Computed values

YBr₄O₃Cl in Pc by r2SCAN+rVV10 -> formation energy with respect to competing phases 256 meV per atom
AuSiP in R3m by HSE06 -> formation energy with respect to competing phases -105 meV per atom
LiBC in P6₃/mmc by r2SCAN+rVV10 -> formation energy with respect to competing phases -91 meV per atom
KNaBe2F6 in P1 by r2SCAN+rVV10 -> formation energy with respect to competing phases 28 meV per atom
HgNa₂SiS₄ in I4̄ by r2SCAN+rVV10 -> formation energy with respect to competing phases 35 meV per atom
SrGaSbO in R3m by r²SCAN -> formation energy with respect to competing phases -52 meV per atom
Li₁₁Si₆As₅Te₂₂ in C2 by r2SCAN+rVV10 -> formation energy with respect to competing phases 37 meV per atom
SrZn in P63/mmc by r²SCAN -> formation energy with respect to competing phases 22 meV per atom, DOS at EF 0.50 per eV per atom
LiClF2 in C2/m by r2SCAN+rVV10 -> formation energy with respect to competing phases 94 meV per atom
GaAgSiSe₄ in I4̄ by r²SCAN -> formation energy with respect to competing phases 2 meV per atom
ZrScSi₃ in Pmmn by r²SCAN -> formation energy with respect to competing phases 16 meV per atom, DOS at EF 0.45 per eV per atom
ZrCs₂SeCl₄ in P4mm by r²SCAN -> formation energy with respect to competing phases 23 meV per atom